{"compound": "Y2GaInN4", "space_group": "P-42m, no. 111", "method": "PBE", "cell volume per atom [Å³/atom]": 16.0}
{"compound": "PbHfBa2O6", "space_group": "P4/mmm, no. 123", "system": "2.5 GPa", "method": "PBEsol", "calculated lowest direct band-gap energy E_dir [eV]": 0.932}
{"compound": "NiRu3", "space_group": "Immm, no. 71", "method": "TPSS", "density of states N(E) averaged over approximately EF ± 0.2 eV [states/eV per atom]": 1.095, "Fermi velocity averaged over the Fermi surface [10⁵ m/s]": 3.509}
{"compound": "InLiNCl", "space_group": "R3m, no. 160", "method": "LAK", "remark": "doubtful", "reciprocal of the direction-averaged inverse hole effective mass [m_0]": 0.489}